DFT results

At the LAK on r²SCAN geometries level, an O atom (bonded to 3 In and 1 Ga; 3.18 Å from the defect) at an O vacancy with one H 3.2 Å away (charge -1; as H on metal; the missing O was bonded to 2 In, 1 Ga and 1 Zn; the metals nearest to the vacant site are Ga at 1.5 Å, In at 1.9 Å, In at 2.1 Å, Ga at 3.7 Å and In at 3.8 Å) in amorphous In-Ga-Zn oxide (In:Ga:Zn = 4:1:1) (remark: such values missed their lab check; a learned potential made the glass; it may ionize in a larger cell; metals trap two of the electrons, and in HSE06 such forms are almost never as stable as charge +1; includes a lasting rearrangement of the glass) shows a NQCC C_Q for ¹⁷O of 2.28 MHz.

According to LAK on r²SCAN geometries, an O atom (bonded to 2 Ga and 1 Zn; 3.83 Å from the defect) at an O vacancy with one H 3.6 Å away (charge -1; as H on metal; the missing O was bonded to 1 Ga and 3 Zn; the metals nearest to the vacant site are Zn at 1.2 Å, Ga at 1.6 Å, Zn at 2.4 Å, Ga at 3.0 Å and Ga at 3.5 Å) in amorphous In-Ga-Zn oxide (In:Ga:Zn = 1:3:2) (remark: such values missed their lab check; a learned potential made the glass; metals trap two of the electrons, and in HSE06 such forms are almost never as stable as charge +1) has a NQCC C_Q for ¹⁷O of 4.84 MHz.

According to HSE06 on r²SCAN geometries, an O atom (bonded to 2 Ga and 1 Zn; 2.69 Å from the defect) at an O vacancy holding one H (charge -1; as H on metal; the missing O was bonded to 1 In and 2 Ga; nearest metals Ga at 1.7 Å, In at 1.8 Å, Ga at 2.1 Å, Ga at 3.0 Å and Ga at 3.5 Å) in amorphous phase of In-Ga-Zn-O with 2:3:1 cation stoichiometry (remark: such values missed their lab check; a learned potential made the glass; the structure isn't a minimum in HSE06; metals trap two of the electrons, and in HSE06 such forms are almost never as stable as charge +1; includes a lasting rearrangement of the glass) has a NQCC C_Q for ¹⁷O of 5.29 MHz.

According to HSE06 on r²SCAN geometries, an O atom (bonded to 1 Ga and 2 Zn at 1.81 to 2.01 Å) in amorphous Ga-Zn oxide (Ga:Zn = 2:1) (defect-free, quenched sample 4) (remark: such values missed their lab check; a learned potential made the glass) has a NQCC C_Q for ¹⁷O of 5.59 MHz.